Computed values

DFT-HSE06 run on Cu interstitial near the SiO2/Si(001) interface (model 2), 2.7 Å into the Si from interface 1, bonded to 1 O + 6 Si at charge +1, bonded to 1 O + 1 Si at charge -1 (remark: one site in one model; this method missed its lab check) finished: isotropic Si-29 hyperfine coupling constant of the atom with the largest spin density, charge state 0 = -51.7 MHz
DFT-HSE06 run on a Si vacancy near the interface of Si3N4 on Si(001), 5.4 Å into the Si from interface 1, at a site bonded to 4 Si (remark: one site in one model; this method missed its lab check) finished: isotropic Si-29 hyperfine coupling constant of the atom with the largest spin density, charge state +1 = -98.3 MHz
DFT-HSE06 run on O vacancy with added H and F near the interface of SiO2 on the polar faces of 4H-SiC, 0.9 Å into the a-SiO2 from interface 1, (0001) Si face of 4H-SiC in contact with SiO2 (remark: one site in one model; this method missed its lab check) finished: isotropic Si-29 hyperfine coupling constant of the atom with the largest spin density, charge state +1 = -120.2 MHz
DFT-HSE06 run on V_Ge near the SiO2/Si0.75Ge0.25(110) interface with Si0.75Ge0.25 coherently strained to Si, at a depth of 8.7 Å in the Si0.75Ge0.25 from interface 1, with 2 Ge + 2 Si as nearest neighbors (remark: one site in one model; this method missed its lab check) finished: isotropic Si-29 hyperfine coupling constant of the atom with the largest spin density, charge state +1 = -308.0 MHz